Formula, Space group, Functional, Total energy with respect to the Pmm2 structure [meV atom⁻¹]
tetragonal ordered SrZr0.5Ti0.5O3, "P4mm, #99", GGA-PBE, 5.04
tetragonal ordered PbZr0.5Ti0.5O3, "P4mm, #99", PW91, -8.03